Task: estimate the PBEsol result for Mg on the Sn site in Ge1 Ru4 Sn1 Zn2 in P4/mmm (substituted fraction x = 1/4).
Answer: substitution energy 0.73 eV

Q: What does PBEsol give for O on the C site (site 2 of 2) in C3 N2 Zr8 in C2/m (substituted fraction x = 1/6)?
A: The substitution energy is -3.07 eV.

Q: What does HSE06 give for Cd on the Sn site in Ca1 Sn1 Zn1 in F-43m (substituted fraction x = 1/8) (remark: doubtful: it includes the strain energy of another functional's geometry)?
A: The substitution energy is 1.26 eV.

Q: What does r2SCAN give for Ag on the Au site (next to 2 Si) in Au3 Ba2 Si1 in Pmm2 (substituted fraction x = 1/12)?
A: The substitution energy is 0.88 eV.

Q: What does r2SCAN-L give for Zn on the Si site in Cu2 Hf1 Si2 in I4/mmm (substituted fraction x = 1/10) (remark: doubtful: it includes the strain energy of another functional's geometry)?
A: The substitution energy is -0.18 eV.

Task: estimate the PBEsol result for N on the O site in hexalithium uranate in R-3m (substituted fraction x = 1/24).
Answer: substitution energy 5.43 eV

Q: What does r2SCAN give for P on the O site (3-fold site) in H3 O2 Rb1 in Cc (substituted fraction x = 1/12)?
A: The substitution energy is 5.11 eV.

Task: estimate the PBEsol result for vanadium on the Mn site in β-Mn3Al9Si (substituted fraction x = 1/6) (remark: doubtful).
Answer: substitution energy 0.29 eV